Calculated properties

r²SCAN predicts that the (001) surface of SrCuO4 (space group P-1) (6.1 Å film) has a surface energy of 0.65 J/m².
LDA predicts that a (100) slab of AlNiIrY<sub>2</sub> (space group #44) (8.3 Å slab) (remark: doubtful: it includes the strain energy of another functional's geometry) has a surface energy of 1.87 J/m².
r2SCAN+D3(BJ)-ATM predicts that a (110) slab of InAg<sub>2</sub>Zr (space group #99) (6.8 Å slab) has a surface energy of 1.32 J/m².
PBEsol gives the (11-20) surface of BaInGe (space group P3m1) (11.4 Å film) a surface energy of 0.67 J/m².
MS-PBEl gives a (001) slab of vanadium (space group #223) (6.5 Å slab) (remark: doubtful: it includes the strain energy of another functional's geometry) a surface energy of 2.81 J/m². In experiments on V (bcc, Im-3m), the mean surface energy is 2.5 J/m².
PBEsol predicts that a (11-20) slab of Ni<sub>2</sub>CoV<sub>2</sub>Si<sub>4</sub> (space group #156) (3.8 Å slab) has a surface energy of 1.92 J/m².
PBEsol gives a (100) slab of caesium calcium bromide (space group #63) (4.3 Å slab) a surface energy of 0.21 J/m².
HSE06 predicts that the (11-20) surface of AlBNP (space group P3m1) (7.9 Å film) has a surface energy of 1.39 J/m².
PET-OMat-S (machine-learned potential) gives the (100) surface of TiTa2NbC4 (space group I-4m2) (6.6 Å film) a surface energy of 1.32 J/m².
PET-OMAD-S (machine-learned potential) gives a (11-20) slab of TlAgO<sub>2</sub> (space group #166) (8.6 Å slab) a surface energy of 0.56 J/m².
r2SCAN+rVV10 gives a (11-20) slab of NiCo<sub>3</sub> (space group #166) (4.9 Å slab) (remark: doubtful: it includes the strain energy of another functional's geometry) a surface energy of 2.89 J/m².
Stillinger-Weber (force field) predicts that a (11-20) slab of Hg<sub>2</sub>Cd<sub>3</sub>Se<sub>5</sub> (space group #160) (8.6 Å slab) has a surface energy of 0.68 J/m².